DFT results

| crystal | symmetry | theory | net magnetic moment μ [μB/atom] |
|---|---|---|---|
| In1 Lu1 Mg1 | P6̄2m, hexagonal | DFT (r2SCAN) | 0.0 |
| Y2IrCd | Fm-3m | DFT-PBE | 0.0 |
| BaPd3Ga2 | P6/mmm | DFT (r2SCAN) | 0.0 |
| CoMnO2(OH)2 | Pm | DFT (r2SCAN) | 0.0 |
| Ag5 Cs4 O10 | P2/m, monoclinic | DFT (r2SCAN) | 0.1 |
| CeB2C | R-3m | DFT (r2SCAN) | 0.0 |
| Br2 F1 Sc1 | Immm, orthorhombic | r²SCAN+rVV10 | 0.0 |
| strontium selenogallate | Cc, monoclinic | r²SCAN+D3 | 0.0 |
| Co2 Ni1 Si1 Ta2 | C2/m, monoclinic | DFT (r2SCAN) | 0.2 |
| Br1 Cd1 Cl3 Tl2 | P2₁/m, monoclinic | DFT-PBE | 0.0 |
| Be1 C2 Ca1 O6 | I4̄2d, tetragonal | DFT (r2SCAN) | 0.0 |
| Fe1 Ge3 Ti4 | I4/mcm, tetragonal | DFT-PBEsol | 0.0 |